We ran hybrid DFT (HSE06) on orthorhombic NaAg₂SeI in Fmm2 and found that its computed least direct gap is 1.57 eV. We ran DD-r2SCANH with spin-orbit coupling on orthorhombic Bi₂TeO₆ in Cmce and found that its computed band gap is 3.38 eV. When orthorhombic AuTe₂Br in Cmcm is calculated with hybrid DFT (HSE06), the computed band gap is 0.00 eV. We ran DFT (r2SCAN) on rhombohedral sodium lanthanum sulfide (NaLaS₂) in R3m and found that its electronic permittivity by r2SCAN is 4.75.